Task: estimate the r2SCAN+rVV10 result for a neutral Cu interstitial in ZrBr2I2 [P-1] (30-atom cell).
Answer: net spin moment of the cell 1 μB and largest spin moment on one atom 0.281 μB

Q: What does PBEsol give for neutral Li_i in Ba3InSe4Cl [I4/mcm] (simulation box of 36 atoms)?
A: The net spin moment of the cell is 1 μB and the largest spin moment on one atom is 0.154 μB.

Q: What does r²SCAN give for As_Mg in wurtzite magnesium telluride (sublattice concentration 1/18)?
A: The net spin moment of the cell is 1 μB and the largest spin moment on one atom is 0.478 μB.

Q: What does PBEsol+U give for Cu_Ga in corundum-type gallium sesquioxide (sublattice concentration 1/16)?
A: The net spin moment of the cell is 1.999 μB and the largest spin moment on one atom is 0.920 μB.